DFT results

PdYP (space group P6$_{3}$/mmc, hexagonal), under biaxial strain of +3% in the (0001) plane, other dimensions fixed by r2SCAN+rVV10 (remark: doubtful: the average over energy may be far from the value at the Fermi level itself, and can even change the other way) → DOS near E$_{F}$ (about ±0.2 eV) 0.304 states/eV per atom
SnLi$_{2}$F$_{6}$ (space group P$\bar{3}$1m, trigonal) by DFT-r2SCAN → ΔH$_{f}$ -3.0 eV/atom
AlCuCoNb (space group F$\bar{4}$3m, cubic) by DFT-r2SCAN → isotropic shear modulus μ (Hill approximation) 59.78 GPa, E$_{VRH}$ 162.6 GPa, elastic stiffness constant C$_{11}$ 235.7 GPa, elastic stiffness constant C$_{12}$ 172.5 GPa, elastic stiffness constant C$_{44}$ 91.43 GPa
MgRh5 (space group R32) by vdW-DF-cx → DOS near E$_{F}$ (about ±0.2 eV) 1.439 states/eV per atom
PbZr$_{2}$Ba$_{3}$O$_{9}$ (space group P$\bar{3}$m1, trigonal), -1.5% biaxial strain parallel to (0001) by DFT-r2SCAN → average volume per atom 15 Å3/atom
Ti$_{4}$N (space group Pm$\bar{3}$m, cubic) by DFT (LDA) → DOS near E$_{F}$ (about ±0.2 eV) 1.011 states/eV per atom
RhIr (space group P$\bar{6}$m2, hexagonal) by AM05 → DOS near E$_{F}$ (about ±0.2 eV) 1.377 states/eV per atom, average Fermi velocity 4.363 10⁵ m/s, directionally averaged bare plasma frequency 8.301 eV, unscreened plasma energy in the basal plane 7.956 eV, c-axis Drude plasma frequency 8.951 eV, orientation-averaged ρλ product 4.027 10⁻¹⁶ Ω m²
V6CN2 (space group P-31m) by MS-PBEl → DOS near E$_{F}$ (about ±0.2 eV) 0.490 states/eV per atom
TaAs2 (space group P-1) by HISS → average volume per atom 18 Å3/atom
WMoAgCs$_{3}$O$_{8}$ (space group P3m1, trigonal) by rSCAN → computed energy band gap 4.2 eV
RuOsP$_{4}$ (space group P2/m, monoclinic) by DFT-PBEsol → K$_{0}$ 219 GPa
InAu2Bi (space group Pm) by MACE-MPA-0 (machine-learned potential) (remark: doubtful: it relaxed to a cell whose proportions differ from the given one's by over 8%) → softest optical mode frequency at q = 0 (negative if unstable) 27.07 cm⁻¹
Ga$_{2}$Pt$_{3}$Sr (space group P6/mmm, hexagonal) by HSEsol+SOC → DOS near E$_{F}$ (about ±0.2 eV) 0.213 states/eV per atom
Mg$_{2}$CdSeTe$_{2}$ (space group I$\bar{4}$m2, tetragonal) by PET-OMAD-S (machine-learned potential) (remark: without LO-TO splitting) → maximum zone-center phonon frequency (no LO-TO splitting) 276 cm⁻¹
RhPt$_{3}$ (space group Cmmm, orthorhombic) by DFT-r2SCAN → average volume per atom 15 Å3/atom
LaGeAl (space group P63/mmc) by DFT-PBEsol → directionally averaged bare plasma frequency 2.337 eV, unscreened plasma energy in the basal plane 2.541 eV, orientation-averaged ρλ product 42.64 10⁻¹⁶ Ω m², ρλ figure of merit for basal-plane transport 37.30 10⁻¹⁶ Ω m², ρλ figure of merit for c-axis transport 59.77 10⁻¹⁶ Ω m²